Within HSE06 hybrid DFT, a sheet of Ga2TeSe (two layers, turned 180°, Te over a hollow) (remark: doubtful) is found to have a VBM depth below vacuum of 5.81 eV.
Within r2SCAN+D3(BJ), a sheet of SnS2 (two layers, parallel, S over S) is found to have a VBM depth below vacuum of 7.08 eV.
A freestanding sheet of Cl2Co (two monolayers in the same orientation, chlorine above chlorine) was studied in DFT (PBEsol), where its VBM depth below vacuum equals 5.74 eV.
Within HSE06 hybrid DFT, a freestanding sheet of Te2W (parallel bilayer, Te-on-W stacking) (remark: doubtful: the step to a band edge, which was taken from another method's bands, may not hold here) is found to have a VBM depth below vacuum of 5.04 eV.
A sheet of BiSbSe3 was studied in PBE+D4 (remark: doubtful), where its VBM depth below vacuum equals 5.60 eV.
A freestanding sheet of MoTe2 (180°-twisted bilayer with Te in the hollow position) was studied in DFT-LDA, where its VBM depth below vacuum equals 5.10 eV.
Within PBE+D3(BJ), a freestanding sheet of HfSe2 is found to have a VBM depth below vacuum of 5.47 eV.
Within PBE+D3(BJ), a freestanding sheet of Sb2Te3 (two monolayers stacked with a 180° twist, tellurium above antimony) (remark: doubtful) is found to have a VBM depth below vacuum of 4.64 eV.
A freestanding sheet of ordered AlSe0.5S0.5 (parallel bilayer, Se-on-S stacking) was studied in BLYP+D3 (remark: doubtful), where its VBM depth below vacuum equals 5.48 eV.
A freestanding sheet of ordered InSe0.5S0.5 (two monolayers stacked with a 180° twist, selenium above sulfur) was studied in DFT-LDA (remark: doubtful), where its VBM depth below vacuum equals 6.34 eV.
A sheet of GaSe was studied in vdW-DF-cx, where its VBM depth below vacuum equals 5.81 eV.
Within PBE+D3(BJ), a freestanding sheet of SSeW (parallel bilayer, S-on-W stacking) (remark: doubtful) is found to have a VBM depth below vacuum of 4.33 eV.
A sheet of PtSSe (two layers, parallel, Se over Se) was studied in DFT (PBE) (remark: doubtful), where its VBM depth below vacuum equals 5.69 eV.
Within PBE+D3(BJ), a sheet of WS2 (two layers, parallel, S over S) is found to have a VBM depth below vacuum of 5.51 eV.
Within PBE+D3(BJ), a sheet of InGaTe2 (remark: doubtful) is found to have a VBM depth below vacuum of 5.27 eV.
A freestanding sheet of BiSbSeTe2 (parallel bilayer, Te-on-Se stacking) was studied in HSE06 hybrid DFT (remark: doubtful), where its VBM depth below vacuum equals 5.06 eV.
Within HSE06 hybrid DFT, a sheet of MoSeTe (two layers, parallel, Te over Se) (remark: doubtful) is found to have a VBM depth below vacuum of 5.88 eV.
Within DFT-LDA, a freestanding sheet of ordered GaSe0.5S0.5 (parallel bilayer, S-on-Se stacking) (remark: doubtful) is found to have a VBM depth below vacuum of 5.75 eV.
A freestanding sheet of SeTeW (two monolayers stacked with a 180° twist, tellurium above selenium) was studied in BLYP (remark: doubtful), where its VBM depth below vacuum equals 5.13 eV.
A freestanding sheet of Se2W (parallel bilayer, Se-on-W stacking) was studied in HSE06@PBE (remark: doubtful), where its VBM depth below vacuum equals 5.13 eV.
A sheet of NiBr2 was studied in rSCAN, where its VBM depth below vacuum equals 6.62 eV.
Within PBE+D3(BJ), a sheet of BiAsSe2Te (remark: doubtful) is found to have a VBM depth below vacuum of 5.69 eV.
A sheet of ZrS2 (two layers, parallel, S over Zr) was studied in PBE+rVV10L, where its VBM depth below vacuum equals 6.38 eV.
Within DFT-LDA, a sheet of CdI2 is found to have a VBM depth below vacuum of 6.33 eV.
A freestanding sheet of BP (180°-twisted bilayer with B in the hollow position) was studied in rev-vdW-DF2, where its VBM depth below vacuum equals 4.86 eV.
A sheet of InGaS2 was studied in rev-vdW-DF2 (remark: doubtful), where its VBM depth below vacuum equals 6.73 eV.
Within HSE06 hybrid DFT, a sheet of In2TeSe (two layers, parallel, Se over a hollow) (remark: doubtful) is found to have a VBM depth below vacuum of 5.42 eV.
A freestanding sheet of GeSb2Te4 was studied in r2SCAN meta-GGA (remark: doubtful), where its VBM depth below vacuum equals 4.68 eV.
Within DFT (PBE), a freestanding sheet of InSScTe2 (remark: doubtful) is found to have a VBM depth below vacuum of 4.88 eV.
Within r2SCAN meta-GGA, a sheet of MoSSe (two layers, parallel, S over Se) (remark: doubtful) is found to have a VBM depth below vacuum of 4.76 eV.
A freestanding sheet of InSe (180°-twisted bilayer with Se in the hollow position) was studied in HSE06 hybrid DFT, where its VBM depth below vacuum equals 6.05 eV.
A freestanding sheet of Bi2MnTe4 (bilayer, 180° twist, Te on top of Te) was studied in PBE+rVV10L+U, where its VBM depth below vacuum equals 4.75 eV.